DFT results

r²SCAN with HSE06 band edges run on orthorhombic ZnSiN2, N_i, in the growth regime where the defect forms most readily finished: formation energy (EF = Eg/2) = 5.99 eV
hybrid DFT (HSE06) run on hexagonal BN, W_B finished: (-1/-2) double acceptor level above the valence band = 5.44 eV, (-1/-2) double acceptor level below the conduction band = 0.07 eV
r²SCAN with HSE06 band edges run on forsterite (Mg2SiO4), Si_i (remark: further charges may be stable) finished: (+4/+3) transition level above the valence band = 3.01 eV, (+4/+3) transition level below the conduction band = 3.69 eV, (+3/+2) triple donor level above the valence band = 3.09 eV, (+3/+2) triple donor level below the conduction band = 3.61 eV, (+2/+1) double donor level above the valence band = 4.79 eV, (+2/+1) double donor level below the conduction band = 1.91 eV
DFT (r2SCAN) run on (010) YAl surface (Cmcm, No. 63), Y-terminated, with Al beneath finished: azimuthally averaged tensile surface stress = 0.7 N/m
r²SCAN with HSE06 band edges run on celestine (SrSO4), Li_Sr, in the growth regime where the defect forms most readily (remark: further charges may be stable) finished: defect formation energy of the 0 charge state for EF at the valence band edge = 1.60 eV, defect formation energy of the -1 charge state for EF at the valence band edge = 3.26 eV
DFT (r2SCAN) run on (10-11) corundum-type In2O3 surface (R-3c, No. 167), O-terminated, with In beneath finished: occupied surface-state level above the bulk VBM = 0.62 eV, azimuthally averaged tensile surface stress = 0.6 N/m
r²SCAN with HSE06 band edges run on berlinite (AlPO4) (P3_121, No. 152), Be_Al (remark: further charges may be stable) finished: ZPL energy for electron capture by the 0 charge state = 5.12 eV, relaxation energy for electron capture in charge state 0 = 1.58 eV, mean phonon energy of the q → q − 1 electron-capture transition with q = 0 = 99 meV, lower bound on the Huang–Rhys factor S for electron capture in charge state 0 = 16.0, classical barrier for nonradiative electron capture in the 0 charge state = 1.98 eV, peak emission energy Eem for electron capture at charge 0 (if radiative) = 3.54 eV
hybrid DFT (HSE06) run on alpha-quartz SiO2, nearest-neighbor S_O–C_O pair (remark: C_O–S_O(-2) has rearranged away from the named sites) finished: total magnetic moment in charge state -2 = 0 Bohr magnetons